## rhombohedral RbGeP in R3m
OFR2 results
m$_{e}$*: 0.35 m0

## orthorhombic ZrV$_{2}$O$_{4}$ in Imma
DFT-r2SCAN results
calculated bandgap: 1.27 eV

## chalcopyrite AgAlS$_{2}$, at a pressure of 1.5 GPa
AM05 results
lowest zone-centre optic mode frequency (negative when imaginary): 33.06 cm⁻¹
average electronic part of the relative permittivity: 6.007
directionally averaged long-wavelength refractive index: 2.451
optical anisotropy Δn (n$_{e}$ − n$_{o}$): -0.070
expt.: AgAlS2 (chalcopyrite, I-42d) at ambient pressure: refractive index = 2.3

## tetragonal V$_{3}$Mo$_{3}$N$_{4}$ in P4mm
DFT-PBEsol results
crystal density: 8.123 g/cm^3
mean nearest-neighbour (NN) spacing: 2.057 Å
lattice constant a: 2.879 Å
unit cell dimension c: 12.25 Å
average distance from the V site to its 5 nearest neighbors: 2.055 Å

## cubic SrPd$_{4}$Ag in F$\bar{4}$3m
PET-MAD-S 1.6 (machine-learned potential) results
lowest zone-centre optic mode frequency (negative when imaginary): 60.31 cm⁻¹

## rhombohedral SrMnF$_{6}$ in R$\bar{3}$m
PET-OMat-S (machine-learned potential) results
remark: without LO-TO splitting
highest optical phonon frequency at Γ: 578 cm⁻¹

## hexagonal Hg$_{3}$S$_{2}$Te in P6$_{3}$mc
DFT-PBEsol results
calculated bandgap: 0.00 eV

## cubic ordered Sn$_{0.5}$Ge$_{0.5}$ in F$\bar{4}$3m
DFT-PBEsol results
mean atomic volume: 28.6 Å^3/atom

## WMoRh6 in P-6m2
DFT-r2SCAN results
basal-plane ρ$_{e}$-ph at 300 K: 21.81 μΩ cm
phonon-induced electrical resistivity in the c direction at 300 K: 19.82 μΩ cm
electron-phonon coupling constant λ: 0.437
electronic mean free path at T = 300 K: 6.143 nm

## orthorhombic Ba$_{2}$SrNa in Pmmm
TM results
DOS within ~0.2 eV of E$_{F}$: 1.163 states/eV per atom
Fermi-surface average of v$_{F}$: 2.821 10⁵ m/s

## TaNbCu3Ag3 in P4mm, no. 99
DFT-r2SCAN results
crystal density: 10.80 g/cm^3
mean nearest-neighbour (NN) spacing: 2.631 Å
lattice constant a: 4.272 Å
unit cell dimension c: 6.642 Å
average distance from the Ag site to its 12 nearest neighbors: 2.873 Å

## orthorhombic BeCd$_{3}$SeTe$_{3}$ in Amm2
AM05+U results
m$_{e}$*: 0.10 m0

## tetragonal Zr$_{2}$Ta$_{2}$Rh in I4/mmm
PET-OMAD-S (machine-learned potential) results
enthalpy of formation: -0.32 eV/atom

## monoclinic RbNa$_{2}$Sc$_{3}$Se$_{6}$ in Cm
DFT-PBEsol results
remark: without LO-TO splitting
highest optical phonon frequency at Γ: 284 cm⁻¹

## orthorhombic Ni$_{3}$S in Cmcm, (001) in-plane biaxial strain of +4.5%, no out-of-plane cell relaxation
DFT-PBEsol results
lowest zone-centre optic mode frequency (negative when imaginary): 78.41 cm⁻¹

## hexagonal Ti$_{3}$Ni$_{2}$Zn$_{3}$ in P$\bar{6}$2m
MACE-MPA-0 (machine-learned potential) results
c$_{44}$: 53.86 GPa
Poisson's ratio (Hill): 0.327
v$_{L}$ (polycrystal): 5.198 km/s
S-wave velocity of the polycrystalline material: 2.635 km/s
Debye temperature from elastic constants: 359.6 K